DFT (PBEsol) gives CuZn$_{3}$O in #221 (in the unit cell of Ni$_{3}$CuO) a ν$_{H}$ of 0.410, an isotropic aggregate V$_{P}$ of 6.725 km s⁻¹, a speed of sound (shear waves, polycrystal) of 2.630 km s⁻¹ and a θ$_{D}$ from the mean sound velocity of 407.6 K.
MGGAC gives TiCaSeO$_{6}$ in #162 a magnetization M of 0.06 μ_B/atom.
MACE-MPA-0 (machine-learned potential) gives BaAg2SnSSe3 in Cm a formation energy from the elements of -0.74 eV atom⁻¹.
DFT (PBEsol) predicts that MgGaAlSe2TeS in P1 (P1 order with 50% unlike pairs) has a formation energy from the elements of -0.79 eV atom⁻¹.
PET-OMat-S (machine-learned potential) predicts that Al$_{3}$Cu$_{4}$PtNi$_{2}$ in #156 (pressure: 16 GPa) has a volume of 12.8 Å³/atom.
DFT (PBEsol) predicts that Zr$_{5}$Si$_{4}$ in #166 (biaxial ε$_{∥}$ = +2.25%, (0001) plane) (remark: doubtful) has an E$_{strained}$ − E$_{unstrained}$ of 4.620 meV/atom.
MS-PBEl predicts that IrPd$_{3}$Te$_{6}$ in #8 has a N(E) within ~0.2 eV of E$_{F}$ of 0.405 states/eV per atom.
r2SCAN meta-GGA gives Heusler AlCo$_{2}$Zr (in the unit cell of ZrCo$_{2}$Ga) an incompressibility of 174 GPa.